{"formula": "O2 adsorbed on the bare (110) facet of W", "case": "0.88 intact molecules per nm²", "xc": "r2SCAN+rVV10", "remark": "at best metastable, as a reacted form is lower in r2SCAN+rVV10", "shortest bond length between an O atom of the adsorbate and an W atom of the surface [Å]": 1.82, "largest Δd(O-O) on adsorption [Å]": 0.067}